First-principles data

With r2SCAN, we obtain for Tb3Al2(100) (space group P42/mnm) (top layer a half-occupied layer of Tb, then 2 Al) a Tb surface-atom displacement along the outward normal, referenced to the slab center of -0.29 Å.

With r2SCAN with HSE06 band edges, we obtain for H_i in CuBSe2 (space group Pna21) (defect formation energy minimized over growth conditions) a ΔHf (EF = E_VBM + Eg/2) of 1.00 eV.

Calculations on F_Se in ordered Mg0.25Cd0.75Se (space group P-43m) (defect formation energy minimized over growth conditions) with r2SCAN+rVV10 with HSE06 band edges (remark: further charges may be stable) yield an E_f(q = +1, EF = E_VBM) of 0.53 eV and an E_f(q = -1, EF = E_VBM) of 4.11 eV.

With HSE06, we obtain for corundum-type Cr2O3(01-12) (top layer O, then Cr, from the bulk band edges) an electron affinity of 2.21 eV. When Cr2O3 (R-3c) is measured, the electron affinity is 3.93 eV.

Calculations on O diffusion via vacancies in A-type La2O3 (ion charge: -2, path: the easiest that leads in all three directions) with r2SCAN on a learned potential's paths yield an Em (3D) of 0.80 eV.

Calculations on Au interstitial migration in α-quartz SiO2 (singly negative) with RPA+ on r2SCAN's orbitals (remark: this method missed its lab check) yield a migration energy along the [0 0 1] direction of 0.40 eV.

Calculations on La_Ca in Ca2Ge (space group Fm-3m) with HSE06 yield an E(+1/0) - E_VBM of 1.01 eV and an E_CBM - E(+1/0) of 0.02 eV.

With r2SCAN with HSE06 band edges, we obtain for Ga_Mg in MgGa2SiAs4 (space group I-42m) an E(+1/0) - E_VBM of 1.54 eV and an E_CBM - E(+1/0) of 0.01 eV.

With r2SCAN+rVV10 with HSE06 band edges, we obtain for Ge on As's site in wurtzite InAs (space group P63mc) (in the growth that favours it most) an E_f(q = 0, EF = E_VBM) of 0.93 eV and an E_f(q = -1, EF = E_VBM) of 0.97 eV.

Calculations on MnNiAs (space group P-62m) with r2SCAN yield a net magnetization of 0.00 Bohr magnetons per atom.

With r2SCAN, we obtain for a random mixed crystal of Pd0.746Pt0.254 (space group Fm-3m) an average volume per atom of 15.0 A^3/atom.

Calculations on Lu and Nb on each other's sites in fergusonite LuNbO4 (space group C2/c) (charge: 0) with r2SCAN yield a formation energy of a pair of neighbouring anti-site defects of 2.25 eV.

Calculations on Ba2CuWO6(001) (space group I4/mmm) (top layer a half-occupied layer of Ba, then O, from the bulk band edges) with r2SCAN yield an ionization potential (IP) of 3.22 eV.

Calculations on the N_O–V_Al complex in theta-Al2O3 with PBE0 (remark: N_O–v_Al(-3) may not be converged; N_O–v_Al can rearrange into a lower defect) yield an E(−2/−3) - E_VBM of 3.87 eV.

Calculations on Ti5FeSb2(100) (space group I4/mcm) (top layer Ti, then Sb) with r2SCAN yield a Ti surface-atom displacement along the outward normal, referenced to the slab center of -0.36 Å.

With r2SCAN, we obtain for the (101) surface of Bi2Cu2O2TeSe (space group P4mm) (ending in Se over Cu) a work function Φ of 4.38 eV.

Calculations on BaGdAuSe3(130) (space group Cmcm) (top layer Au, then BaSe, from the bulk band edges) with HSE06 yield an ionization potential (IP) of 4.45 eV.

Calculations on P vacancy in Cd2Sn2AsP3 (space group C2) (site 4c at 0.25 0.26 0.74) with HSE06 (remark: further charges may be stable) yield an E(+1/0) - E_VBM of 0.53 eV, an E_CBM - E(+1/0) of 0.44 eV, an E(0/−1) - E_VBM of 0.82 eV and an E_CBM - E(0/−1) of 0.15 eV.

Calculations on Mg_i in rutile TiO2 (space group P42/mnm) with DD-RSH-CAM (remark: further charges may be stable) yield an E(+2/+1) - E_VBM of 3.32 eV and an E_CBM - E(+2/+1) of 0.75 eV.

Calculations on Si_Ga in defect chalcopyrite ZnGa2S4 (space group I-4) (2c position, (x, y, z) = (0, 0.5, 0.25), growth chemical potentials minimizing the defect's E_form) with r2SCAN with HSE06 band edges (remark: further charges may be stable) yield an E_f(q = +1, EF = E_VBM) of -1.55 eV and an E_f(q = -1, EF = E_VBM) of 5.22 eV.

With HSE06, we obtain for interstitial Cl in HgCd3Cl8 (space group R-3m) an E(+1/0) - E_VBM of 1.89 eV, an E_CBM - E(+1/0) of 1.89 eV, an E(0/−1) - E_VBM of 2.03 eV and an E_CBM - E(0/−1) of 1.75 eV.

With r2SCAN+rVV10 with HSE06 band edges, we obtain for V_S in ordered MgTe0.75S0.25 (space group Pmn21) (defect formation energy minimized over growth conditions) (remark: further charges may be stable) a ΔHf (EF = E_VBM + Eg/2) of 1.21 eV.

With r2SCAN+rVV10 with HSE06 band edges, we obtain for Sm_Ca in CaYCuTeSe2 (space group Cmcm) (defect formation energy minimized over growth conditions) an E_f(q = +1, EF = E_VBM) of -0.33 eV and an E_f(q = 0, EF = E_VBM) of 1.09 eV.

With r2SCAN, we obtain for V_S^{0} in ordered Cd0.8Zn0.2S (space group R3m) (lattice site 3a (0 0 0.84), μ_S at the S-rich limit) an unrelaxed formation energy E_f of 3.81 eV and a variation of the total magnetic moment of 0.0 μB.